First-principles data

* CrSiO3 (Pmma), spins parallel: HSE06 hybrid DFT computed band gap 3.0 eV
* alpha-Y2Si2O7 (P-1), +0.5% uniaxial strain along [001]: optB88-vdW computed band gap 4.9 eV
* Ag6Ge2O7 (P21), +2% uniaxial strain along [001], other dimensions held: r2SCAN meta-GGA computed band gap 0.2 eV
* Pt2Te (P6_3/mmc): MS2 computed band gap 0.0 eV
* Y3InS6 (Cmc2_1), -1.5% axial strain in the [100] direction: LAK computed band gap 2.6 eV
* Hg6ZnCd5Se4Te8 (Fmm2), shear strain of +3.6% between the [100] and [010] directions: HSE06 hybrid DFT computed band gap 0.5 eV
* Ga7P4As3 (R3m): HSE06 hybrid DFT computed band gap 1.8 eV
* Na4Au2I5Cl (C2/m): HSE06 hybrid DFT computed band gap 2.0 eV
* TaNb2Ni2Al7 (Cm): LDA+SOC computed band gap 0.0 eV
* PtNiCu2Al6 (P3m1): revTPSS computed band gap 0.0 eV
* Ta2O5 (Pbam), +2% axial strain in the [100] direction: HSE06@PBE computed band gap 4.8 eV; vs observed: unstrained Ta2O5 (phase not stated): band gap = 4.2 eV (300 K)
* Cu2MgCl4 (Ama2): PBEsol0 computed band gap 3.6 eV
* Ta2GaC MAX phase, under 8 GPa pressure: r2SCAN meta-GGA computed band gap 0.0 eV
* CaGe4O9 (C2), -0.5% biaxial strain in the (010) plane: evGW0@r²SCAN computed band gap 6.1 eV
* α-Fe2O3 (R-3c), shear strain of +1.12% between the [11-20] and [0001] directions: PBEsol+DMFT computed band gap 4.0 eV; vs observed: unstrained Fe2O3 (R-3c): band gap = 2.1 eV (300 K)
* Mg2Zn3Se5 (Imm2): GW (G0W0@r²SCAN) computed band gap 3.1 eV